Computed values

Q: What does DFT (r2SCAN) give for a neutral H interstitial in VCo8 in I4/mmm (27-atom cell, V-rich) (remark: doubtful)?
A: The E_f is 0.3 eV.

Q: What does hybrid DFT (HSE06) give for the (11-20) surface of Sr2PtNiO6 in R-3 (8.3 Å film) (remark: doubtful)?
A: The calculated minimum direct band gap is 0.459 eV.

Task: estimate the DFT (LDA) result for Mn at the Ni position (next to 4 Al and 8 Ni) in Al₃Ni₅ in Cmmm (1 out of 20) (remark: doubtful: it includes the strain energy of another functional's geometry).
Answer: ΔE_sub 1.1 eV

Q: What does MS1 give for Co₇Zr₄Ge₆ in Im3̄m?
A: The electronic DOS in a window of about ±0.4 eV centered on the Fermi energy is 0.549 states/eV per atom.

Task: estimate the DFT (r2SCAN) result for Bi at the Ge position (next to 1 C) in Ge₂Si₃C₅ in P1 (1 out of 8).
Answer: electronic DOS in a window of about ±0.4 eV centered on the Fermi energy 0.140 states/eV per atom

Q: What does HISS give for a (001) slab of GaLiSi₂O₆ clinopyroxene in C2/c (5.0 Å thick film)?
A: The IP is 8.0 eV.

Task: estimate the DFT-PBEsol result for Eu at the Ba position in Bi₃Ba₄KO in Fmmm (1 out of 16).
Answer: lattice parameter a 12.58 angstrom, b-axis length 12.61 angstrom, c 16.49 angstrom, mean distance between the dopant and the closest atom 2.243 angstrom and relative change in volume per atom -1.105 %

Q: What does DFT-PBEsol give for Hf3Zr3In8 in Amm2?
A: The cell volume per atom is 23 Å³ per atom.

Task: estimate the SCAN result for Mg at the Cu position in CuLa₂LiO₂S₂ in P4̄m2 (1 out of 4) (remark: doubtful: it includes the strain energy of another functional's geometry).
Answer: ΔE_sub 0.4 eV

Q: What does DFT (r2SCAN) give for Ta₂TiHfGe₂ in I4mm?
A: The electronic DOS in a window of about ±0.2 eV centered on the Fermi energy is 0.433 states/eV per atom.

Task: estimate the DFT (r2SCAN) result for Ir₂Cu₂Ag₂Ni in Cm.
Answer: cell volume per atom 14 Å³ per atom

Q: What does DFT (r2SCAN) give for Sb at the Te position (site 3 of 4) in ZnCd₅Te₆ in R3 (1 out of 12)?
A: The ΔE_sub is 1.8 eV.

Q: What does DFT-PBEsol give for a (10-11) film of Pt₂B (~10 Å thick)?
A: The electron work function is 5.2 eV.

Q: What does MACE-MPA-0 (machine-learned potential) give for PtTa₅ in Cmmm?
A: The formation enthalpy is -0.2 eV/atom.

Task: estimate the mBEEF result for Pb at the Al position (site 1 of 3) in Al₃Ag₄ in I4mm (1 out of 15) (remark: doubtful: it includes the strain energy of another functional's geometry).
Answer: ΔE_sub 0.9 eV

Task: estimate the DFT (LDA) result for the (110) surface of MgTiZn2 in Fm-3m (8.9 Å film) (remark: doubtful).
Answer: electronic DOS in a window of about ±0.2 eV centered on the Fermi energy 0.828 states/eV per atom

Task: estimate the DFT-PBEsol result for AlGaTa₄C₂ in Amm2.
Answer: cell volume per atom 14 Å³ per atom

Task: estimate the DFT (LDA) result for Sn at the Se position (site 1 of 4) in TaSe₂ in P6̄m2 (1 out of 32) (remark: doubtful: it includes the strain energy of another functional's geometry).
Answer: ΔE_sub 1.7 eV

Task: estimate the HISS result for the (11-20) surface of GaAl3N2P2 in P3m1 (8.7 Å film) (remark: doubtful: it includes the strain energy of another functional's geometry).
Answer: E_surf 0.4 J m⁻²

Q: What does DFT (r2SCAN) give for Ta6Mo5Co in Immm?
A: The θD from the mean sound velocity is 357.2 K.

Task: estimate the PBEsol0 result for a neutral Rb-site vacancy (site 3 of 3) in Cu₂KRb₃P₂ in Pm (32-site supercell) (remark: doubtful).
Answer: total magnetization of the cell 1 Bohr magnetons

Task: estimate the r2SCAN+rVV10 result for a (101) slab of CrNbN in P4/nmm (11.1 Å thick film).
Answer: electron work function 4.3 eV

Q: What does MS1 give for the (100) surface of YCuSTe in P21/c (12.4 Å film) (remark: doubtful: it includes the strain energy of another functional's geometry)?
A: The E_surf is 0.7 J m⁻².

Q: What does DFT-PBEsol give for P at the S position (site 3 of 5) in a sheet of Mo₃S₅Te (1 out of 15) (remark: doubtful)?
A: The CBM depth below vacuum is 5.2 eV.